Relaxed structures from a DFT study of the etch step F2(g) → F (near the surface, with no covalent bond to it) + F (on 1 B) (F2 breaking its F-F bond) on monolayer h-BN

They can include metastable forms, forms that only their symmetry keeps from distorting, and reference structures, such as a clean host or a free molecule. Many lattices were held, and may come from another functional. Learned potentials proposed many of the starting structures, and made any amorphous part.

A slab (25 B, 2 F and 25 N atoms), relaxed in r2SCAN+rVV10 with the first atom held:
52
Lattice="12.5026 0 0 -6.2513 10.8276 0 0 0 17.5" pbc="T T F"
B 0 1.444 6.028
B 4.927 1.389 5.747
N -1.324 9.331 5.747
N 3.679 0.666 5.751
N 6.176 0.666 5.752
B 2.439 1.393 5.802
B 7.416 1.393 5.803
N 2.429 2.83 5.806
N 4.927 2.83 5.752
N 7.425 2.83 5.81
B 3.678 3.552 5.776
B 6.177 3.552 5.778
N 3.677 4.995 5.787
N 6.178 4.994 5.788
B 2.419 5.71 5.819
B 4.928 5.708 5.785
B 7.436 5.71 5.821
N -2.575 7.166 5.785
N -0.073 7.166 5.783
N 2.426 7.16 5.793
N 4.928 7.158 5.797
N 7.429 7.159 5.797
B -3.819 7.878 5.786
B -1.324 7.882 5.773
B 1.171 7.878 5.783
B 3.673 7.865 5.806
B 6.183 7.865 5.808
N -3.828 9.33 5.782
N 1.18 9.33 5.78
B -5.064 10.049 5.838
B 2.416 10.049 5.836
B -2.571 10.051 5.759
B -0.077 10.052 5.758
N 1.183 0.663 5.86
N 8.672 0.663 5.861
B 1.177 3.556 5.912
B 8.677 3.555 5.913
N 1.177 4.997 5.886
N 8.678 4.997 5.887
B -2.556 5.713 5.887
B -0.092 5.714 5.886
N 3.678 9.323 5.851
N 6.177 9.323 5.853
B 4.927 9.974 5.945
B 9.855 1.443 6.029
N -0.054 2.824 6.045
N 9.909 2.824 6.046
N -1.324 5.015 5.978
N 11.179 0.658 6.262
B -1.324 3.585 6.492
F 11.178 0.526 7.75
F -1.323 3.602 7.915
